Computed values

Calculations on TaWS4 in P-6m2 (+0.8% uniaxial strain along [11-20]) with optB88-vdW yield a density of states N(E) averaged over approximately E$_F$ ± 0.2 eV of 0.399 states/eV per atom, a strain energy E$_s$ of 0.683 meV per atom and an axial stress under uniaxial loading (tensile positive) of 1.500 GPa. Calculations on monoclinic PtPdTe$_2$S$_2$ in No. 6 (+1.6% biaxial strain in the (001) plane) with r2SCAN+rVV10 yield a density of states N(E) averaged over approximately E$_F$ ± 0.2 eV of 0.326 states/eV per atom. With LDA, we obtain for orthorhombic CoNiGe$_2$ in No. 31 (-1% biaxial strain in the (001) plane) a density of states N(E) averaged over approximately E$_F$ ± 0.2 eV of 0.369 states/eV per atom, a strain energy E$_s$ of 2.300 meV per atom and a ⟨σ$_∥$⟩ (tension positive) of -2.922 GPa. With WC, we obtain for AlTiBi₂O₆ in Fm-3m (remark: doubtful) a density of states N(E) averaged over approximately E$_F$ ± 0.2 eV of 0.326 states/eV per atom. With PBE, we obtain for a 2D form of WSeTe (+6% uniaxial strain along a shortest lattice vector) (remark: doubtful) a density of states N(E) averaged over approximately E$_F$ ± 0.2 eV of 0.123 states/eV per atom. With BLYP, we obtain for L10 NiFe (+3% biaxial strain in the (100) plane) a density of states N(E) averaged over approximately E$_F$ ± 0.2 eV of 0.709 states/eV per atom, an average Fermi velocity of 4.500 10⁵ m/s, a spin polarization around the Fermi energy of -55.79 %, a largest local magnetic moment (spin contribution) of 2.780 Bohr magnetons, a strain energy E$_s$ of 20.25 meV per atom and a ⟨σ$_∥$⟩ (tension positive) of 9.397 GPa. In experiments on unstrained Fe0.5Ni0.5 (alloy, Fm-3m), the ordered moment is 2.6 μB (for Fe, neutron diffraction and magnetometry). With LDA, we obtain for trigonal WMo$_2$ in No. 164 a density of states N(E) averaged over approximately E$_F$ ± 0.2 eV of 0.578 states/eV per atom and an average Fermi velocity of 7.413 10⁵ m/s. With PBE, we obtain for orthorhombic Al$_4$TeSeP$_2$ in No. 42 a density of states N(E) averaged over approximately E$_F$ ± 0.2 eV of 0.310 states/eV per atom. With r2SCAN, we obtain for trigonal RuCoNiAl$_6$ in No. 156 a density of states N(E) averaged over approximately E$_F$ ± 0.2 eV of 0.495 states/eV per atom. Calculations on rhombohedral Bi$_2$RuAlO$_6$ in No. 148 with PBE+U yield a density of states N(E) averaged over approximately E$_F$ ± 0.2 eV of 0.454 states/eV per atom, a spin polarization around the Fermi energy of -78.96 % and a largest local magnetic moment (spin contribution) of 0.624 Bohr magnetons. With LDA, we obtain for trigonal PbGeCSe in No. 156 a density of states N(E) averaged over approximately E$_F$ ± 0.2 eV of 0.346 states/eV per atom and an average Fermi velocity of 8.164 10⁵ m/s. With PBEsol, we obtain for monoclinic PbSi$_3$ in No. 12 (on the lattice of SnSi3) (remark: doubtful) a density of states N(E) averaged over approximately E$_F$ ± 0.2 eV of 0.071 states/eV per atom. With MS2, we obtain for hexagonal ordered Hf$_{0.5}$Ti$_{0.5}$N in No. 187 (on the lattice of HfZrN2) a density of states N(E) averaged over approximately E$_F$ ± 0.2 eV of 0.312 states/eV per atom. Calculations on orthorhombic ordered W$_{0.5}$Mo$_{0.5}$N in No. 25 (+2% uniaxial strain along [100]) with r2SCAN (remark: doubtful: the average over energy may be far from the value at the Fermi level itself, and can even change the other way) yield a density of states N(E) averaged over approximately E$_F$ ± 0.2 eV of 0.525 states/eV per atom. Calculations on C15 MgZn2 in Fd-3m with PBEsol yield a density of states N(E) averaged over approximately E$_F$ ± 0.2 eV of 0.234 states/eV per atom. Calculations on C15 SrIr$_2$ with PBEsol yield a density of states N(E) averaged over approximately E$_F$ ± 0.2 eV of 1.020 states/eV per atom.